{"formula": "h-boron nitride", "case": "defect pair of the nitrogen vacancy and beryllium on the boron site, at the measured lattice, charge -1, spin 1/2, about C2v symmetry, nucleus: B with 3 N at 1.40 to 1.46 Å, 2.59 Å from the atom with the most spin, mean of 2 alike", "xc": "DD-PBE0 on HSE06 geometries", "¹¹B Fermi contact term A_iso [MHz]": 1.80, "dipolar hyperfine coupling T of ¹¹B (A∥ = a_iso + 2T) [MHz]": 1.28, "¹¹B nuclear quadrupole coupling eQV_zz/h [MHz]": 3.68, "Voronoi atomic spin population ρ [electrons]": 0.020}